Calculated properties

Compound & Symmetry & System & Method & Remark & Result \\
\hline
polar α-In2Se3-type monolayer In2Te3 covered with a monolayer of BN & - & √3×√3 on 1×1 cells, rotated by 30°, the polar layer strained to fit, the polar layer's dipole towards BN, which lies on its fourfold side & rev-vdW-DF2 & not checked against measurements & interlayer binding energy Eb 13.82 meV/Å^2; interlayer distance between facing atomic planes 3.580 angstrom; out-of-plane electrostatic potential difference Δφ, vacuum above minus below 1.029 V \\
amorphous multicomponent oxide with In, Ga and Zn cations in a mole ratio of 5:1:6 & - & O atom (bonded to 1 In and 3 Zn at 1.92 to 2.12 Å), defect-free, quenched sample 4 & HSE06 on r²SCAN geometries & such values missed their lab check; a learned potential made the glass & ¹⁷O quadrupole coupling C_Q (eQV_zz/h) -2.49 MHz \\
bare W(110) surface & - & ordered monolayer of the phosphonic acid C12H27O3P (R-PO(OH)2 → RPO3H* + ½ H2, R = dodecyl), 3.54 molecules per nm², 1 per cell & rev-vdW-DF2 & this kind of calculation missed its lab check & monolayer thickness (top atom of the uncoated surface to top atom of the molecules, excluding H) 13.1 angstrom \\
3C-SiC & F-43m & La on C's site, with the pure elements as reservoirs & HSE06 hybrid DFT & a hybrid suits this metal reservoir poorly; not checked against measurements & formation energy with the Fermi level at midgap 10.36 eV; most stable charge state with the Fermi level at midgap 2 e; ΔEf(q = +4) with the Fermi energy at the VBM 6.91 eV; ΔEf(q = +3) with the Fermi energy at the VBM 7.11 eV; ΔEf(q = +2) with the Fermi energy at the VBM 8.13 eV; ΔEf(q = 0) with the Fermi energy at the VBM 11.69 eV \\
MoF6(ads) → MoF5(ads) + F(ads) on tetragonal MoSi2(112) (Si termination, Si precoverage 16.9 nm⁻²) & - & 1.24 nm² cell & harmonic transition-state theory on optB88-vdW//rev-vdW-DF2 & the same calculation in rev-vdW-DF2 missed its lab check on clean surfaces' barriers; the layer has a lower arrangement that the search missed; the surface itself rearranges; counts from the reactant's rearranged layer; only an estimate, as no saddle converged; further bonds break past the saddle & log10 of the reactive sticking probability at 300 °C 0.0 \\
Ge interstitial in hydrogenated amorphous silicon carbonitride (a-SiCN:H, 39 at.% H) & - & Fermi level at mid-gap & PBEsol on r²SCAN geometries & not checked against measurements; the glass is a bond-switching model; no lower charge was tried & ground-state charge state 0.00 e \\
bare Mo(110) & - & Cl atom (bonded to Al, and to 2 Mo of the surface) of intact adsorbed AlCl3, coverage 0.89 per nm² & PBEsol ΔSCF on r²SCAN+rVV10 geometries & its lab check passed, but had no case like this; at best metastable, as a reacted form is lower & binding energy Eb of the chlorine 2p3/2 level with respect to the Fermi energy after calibration to one experimental line 199.35 eV \\
amorphous indium zinc oxide (In:Zn = 1:5) with self-trapped holes forming a peroxide defect of charge +2 & - & on atoms within a few Å of an O site at the top of the valence band, originally bonded to Zn at 1.97 Å, Zn at 1.98 Å, Zn at 2.09 Å, In at 2.10 Å, Fermi level at the conduction band minimum, against the perfect film & HSE06 hybrid DFT & a learned potential made the glass; not checked against measurements, and a related check on crystals missed; one site in one model & formation energy of the defect in the +2 charge state 2.80 eV \\